At the PBEsol+DMFT level, C49-TiSi2 shows a largest lasting moment of a d shell in the paramagnet of 0.036 μB, a largest instantaneous moment of a d shell of 1.633 μB and a mass enhancement of the quasiparticles of 1.099.
At the PBEsol+DMFT level, Al1 Nb1 Ru2 (Fm-3m, #225) shows a largest lasting moment of a d shell in the paramagnet of 0.066 μB and a largest instantaneous moment of a d shell of 1.650 μB.
At the PBEsol+DMFT level, Al1 Nb1 (P2_13, #198) shows a largest lasting moment of a d shell in the paramagnet of 0.116 μB, a largest instantaneous moment of a d shell of 1.766 μB and a mass enhancement of the quasiparticles of 1.102.
At the PBEsol+DMFT level, Ca2 O3 V1 (Immm, #71) (-0.8% uniaxial strain along [010]) shows a largest lasting moment of a d shell in the paramagnet of 2.928 μB and a largest instantaneous moment of a d shell of 2.999 μB.
At the PBEsol+DMFT level, Ga1 Mg1 Ru1 (Pmmm, #47) shows a largest lasting moment of a d shell in the paramagnet of 0.159 μB, a largest instantaneous moment of a d shell of 1.373 μB and a mass enhancement of the quasiparticles of 1.205.
According to PBEsol+DMFT, WC-type NbN (at 5 GPa) has a largest lasting moment of a d shell in the paramagnet of 0.000 μB, a largest instantaneous moment of a d shell of 1.567 μB and a mass enhancement of the quasiparticles of 1.074.
According to PBEsol+DMFT, ordered MnIn0.5Ga0.5 (P4/mmm, #123) (on the lattice of Ti2InGa) has a largest lasting moment of a d shell in the paramagnet of 3.462 μB and a largest instantaneous moment of a d shell of 3.623 μB.
According to PBEsol+DMFT, B1 Co2 Ga2 La1 (P4/mmm, #123) (+2.25% shear strain between [100] and [001]) has a largest lasting moment of a d shell in the paramagnet of 0.380 μB, a largest instantaneous moment of a d shell of 1.445 μB and a mass enhancement of the quasiparticles of 1.539.
At the PBEsol+DMFT level, ordered Ti0.5Hf0.5B (Amm2, #38) shows a largest lasting moment of a d shell in the paramagnet of 0.125 μB, a largest instantaneous moment of a d shell of 1.567 μB and a mass enhancement of the quasiparticles of 1.092.
According to PBEsol+DMFT, Ag1 Au4 Ni1 (P4/mmm, #123) (+4.5% shear strain between [100] and [001]) has a largest lasting moment of a d shell in the paramagnet of 0.388 μB, a largest instantaneous moment of a d shell of 1.009 μB and a mass enhancement of the quasiparticles of 1.765.
At the PBEsol+DMFT level, Ta2Pd (P4/nmm) shows a largest lasting moment of a d shell in the paramagnet of 0.008 μB, a largest instantaneous moment of a d shell of 0.805 μB and a mass enhancement of the quasiparticles of 1.005.
According to PBEsol+DMFT, L21 TiCo2Al has a largest lasting moment of a d shell in the paramagnet of 0.349 μB, a largest instantaneous moment of a d shell of 1.582 μB and a mass enhancement of the quasiparticles of 1.663.
At the PBEsol+DMFT level, Cr1 W2 (C2/m, #12) shows a largest lasting moment of a d shell in the paramagnet of 0.146 μB, a largest instantaneous moment of a d shell of 1.894 μB and a mass enhancement of the quasiparticles of 1.131.
At the PBEsol+DMFT level, S2 V1 (R-3m, #166) shows a largest lasting moment of a d shell in the paramagnet of 0.434 μB, a largest instantaneous moment of a d shell of 1.829 μB and a mass enhancement of the quasiparticles of 1.439.
According to PBEsol+DMFT, Re1 S8 Ti1 V2 (Pmm2, #25) has a largest lasting moment of a d shell in the paramagnet of 0.652 μB, a largest instantaneous moment of a d shell of 1.834 μB and a mass enhancement of the quasiparticles of 1.542.
According to PBEsol+DMFT, Zr2MoAu (Fm-3m) has a largest lasting moment of a d shell in the paramagnet of 0.105 μB, a largest instantaneous moment of a d shell of 1.691 μB and a mass enhancement of the quasiparticles of 1.030.
According to PBEsol+DMFT, Nb1 S2 (Cm, #8) has a largest lasting moment of a d shell in the paramagnet of 0.257 μB, a largest instantaneous moment of a d shell of 1.690 μB and a mass enhancement of the quasiparticles of 1.187.
At the PBEsol+DMFT level, Al3 Co1 Re2 (P4/mmm, #123) shows a largest lasting moment of a d shell in the paramagnet of 0.170 μB, a largest instantaneous moment of a d shell of 1.350 μB and a mass enhancement of the quasiparticles of 1.094.
At the PBEsol+DMFT level, B19 VPt (Pmma) (+1.5% uniaxial strain along [001]) shows a largest lasting moment of a d shell in the paramagnet of 0.505 μB, a largest instantaneous moment of a d shell of 1.974 μB and a mass enhancement of the quasiparticles of 1.491.
According to PBEsol+DMFT, C11b Ti2Pd has a largest lasting moment of a d shell in the paramagnet of 0.074 μB, a largest instantaneous moment of a d shell of 1.661 μB and a mass enhancement of the quasiparticles of 1.167.
According to PBEsol+DMFT, Hf2 S3 Se3 Ti1 (P3m1, #156) has a largest lasting moment of a d shell in the paramagnet of 0.000 μB and a largest instantaneous moment of a d shell of 1.436 μB.
According to PBEsol+DMFT, Ag1 Pd3 (Pm-3m, #221) has a largest lasting moment of a d shell in the paramagnet of 0.095 μB, a largest instantaneous moment of a d shell of 0.681 μB and a mass enhancement of the quasiparticles of 1.195.
According to PBEsol+DMFT, WV3C4 (Amm2) (on the lattice of WSi3C4) has a largest lasting moment of a d shell in the paramagnet of 0.186 μB, a largest instantaneous moment of a d shell of 1.701 μB and a mass enhancement of the quasiparticles of 1.181.
At the PBEsol+DMFT level, Al1 F5 Mn1 (Immm, #71) shows a largest lasting moment of a d shell in the paramagnet of 4.926 μB and a largest instantaneous moment of a d shell of 4.933 μB.